| compound | case | functional | remark | result |
|---|---|---|---|---|
| the aqueous reaction HF + In(OH)2(OIn(OH)2(H2O))(H2O) → InF(OH)2(H2O) + In(OH)3(H2O) | undissociated molecules at 1 mol/L in pure water, no explicit solvent | r²SCAN-D4/SMD//B3LYP-D4 | checked against only a few measurements; the continuum hydrates HF too weakly | Gibbs energy of reaction at 25 °C -6.1 kJ/mol |
| aqueous reaction H3PO4 + Si(OH)3(OSi(OH)2(NHSiH3)) → SiH3(NH2) + Si(OH)2(OSi(OH)3)(OP(O)(OH)2) | pure water as a continuum only, non-dissociated solutes at 1 mol/L | ωB97M-V/SMD//B3LYP-D4 | checked against only a few measurements | Gibbs energy of reaction at 25 °C -38.6 kJ/mol; electronic energy of reaction -49.4 kJ/mol |
| reaction of H₂O₂ with GeH₂(OH)(GeH₃) in water to give H₂O and GeH₂(OH)(OGeH₃) | pure water as a continuum only, non-dissociated solutes at 1 mol/L | ωB97M-V/C-PCM//B3LYP-D4 | checked against only a few measurements | Gibbs energy of reaction at 25 °C -367.5 kJ/mol |
| the aqueous reaction NH3 + Si2H6 → SiH3(NH2) + SiH4 | undissociated molecules at 1 mol/L in pure water, no explicit solvent | DLPNO-CCSD(T)/CBS//B3LYP-D4 plus ωB97M-V/SMD solvation | checked against only a few measurements | Gibbs energy of reaction at 25 °C -38.6 kJ/mol |
| aqueous reaction Si(CH3)(OCH3)2(CH2OC(O)(C(CH3)(=CH2))) + H2O → Si(OH)(CH3)(OCH3)(CH2OC(O)(C(CH3)(=CH2))) + CH3OH | pure water as a continuum only, non-dissociated solutes at 1 mol/L | PBE0-D3(BJ)/SMD//B3LYP-D4 | checked against only a few measurements | Gibbs energy of reaction at 25 °C -11.6 kJ/mol |
| aqueous process that converts NH₃ + Al(OH)₂(OAl(OH)₂(H₂O))(H₂O) to Al(OH)₂(NH₂)(H₂O) + Al(OH)₃(H₂O) | pure water as a continuum only, non-dissociated solutes at 1 mol/L | PBE0-D3(BJ)/SMD//B3LYP-D4 | checked against only a few measurements | Gibbs energy of reaction at 25 °C 13.9 kJ/mol |
| reaction of NH₂OH with SiH₂(SiH₃)₂ in water to give SiH₂(ONH₂)(SiH₃) and SiH₄ | pure water as a continuum only, non-dissociated solutes at 1 mol/L | r²SCAN-D4/SMD//B3LYP-D4 | checked against only a few measurements | Gibbs energy of reaction at 25 °C -55.9 kJ/mol |
| the aqueous reaction H2O + SiCl(OH)3 → HCl + Si(OH)4 | undissociated molecules at 1 mol/L in pure water, no explicit solvent | r²SCAN-D4/SMD//B3LYP-D4 | checked against only a few measurements | Gibbs energy of reaction at 25 °C -9.4 kJ/mol |
| reaction of CH₃C(O)OOH with GeH₂(SiH₃)₂ in water to give CH₃COOH and GeH₂(SiH₃)(OSiH₃) | pure water as a continuum only, non-dissociated solutes at 1 mol/L | ωB97M-V/C-PCM//B3LYP-D4 | checked against only a few measurements | Gibbs energy of reaction at 25 °C -417.9 kJ/mol |
| the aqueous reaction H2O + GeH(GeH3)(SiH3)2 → GeH(OH)(GeH3)(SiH3) + SiH4 | undissociated molecules at 1 mol/L in pure water, no explicit solvent | ωB97M-V/SMD//B3LYP-D4 | checked against only a few measurements | Gibbs energy of reaction at 25 °C 3.4 kJ/mol; electronic energy of reaction 22.1 kJ/mol |
| the aqueous reaction H6F2O4Si4 (SMILES F[Si]1(F)O[SiH2]O[SiH2]O[SiH2]O1) + H2O → SiF2(OH)(OSiH2OSiH2OSiH2OH) | undissociated molecules at 1 mol/L in pure water, no explicit solvent | PBE0-D3(BJ)/SMD//B3LYP-D4 | checked against only a few measurements | Gibbs energy of reaction at 25 °C 24.5 kJ/mol |
| transformation of Hf(OH)₃(OHf(OH)₃) into Hf(OH)₃(OC(O)(CH₃)) by aqueous CH₃COOH with release of Hf(OH)₄ | pure water as a continuum only, non-dissociated solutes at 1 mol/L | r²SCAN-D4/SMD//B3LYP-D4 | checked against only a few measurements | Gibbs energy of reaction at 25 °C 8.1 kJ/mol |
| reaction of CH₃C(O)OOH with SiH₂(OH)(SiH₂F) in water to give CH₃COOH and SiH₂(OH)(OSiH₂F) | pure water as a continuum only, non-dissociated solutes at 1 mol/L | ωB97M-V/C-PCM//B3LYP-D4 | checked against only a few measurements | Gibbs energy of reaction at 25 °C -574.2 kJ/mol |
| aqueous reaction H3PO4 + In(OH)2(OGa(OH)2(H2O))(H2O) → P(O)(OH)2(OGa(OH)2(H2O)) + In(OH)3(H2O) | pure water as a continuum only, non-dissociated solutes at 1 mol/L | LC-ωPBE-D3(BJ)/SMD//B3LYP-D4 | checked against only a few measurements | Gibbs energy of reaction at 25 °C -4.2 kJ/mol |
| reaction of H₂O with SiF₃(SiH₂OH) in water to give SiHF₃ and SiH₂(OH)₂ | pure water as a continuum only, non-dissociated solutes at 1 mol/L | DLPNO-CCSD(T)/CBS//B3LYP-D4 plus ωB97M-V/SMD solvation | checked against only a few measurements | Gibbs energy of reaction at 25 °C -128.0 kJ/mol |
| Si(NH₂)₃(NHSiH₃) + H₃PO₄ reaction leading to SiH₃(NH₂) + Si(NH₂)₃(OP(O)(OH)₂) in an aqueous medium | pure water as a continuum only, non-dissociated solutes at 1 mol/L | LC-ωPBE-D3(BJ)/SMD//B3LYP-D4 | checked against only a few measurements | Gibbs energy of reaction at 25 °C -78.6 kJ/mol |